{"formula": "Ta4W3Mo", "sg": "Pmmm", "case": "neutral W vacancy (site 2 of 2), 32-atom cell, from the pure elements", "xc": "DFT-PBEsol", "E_f [eV]": 3.40}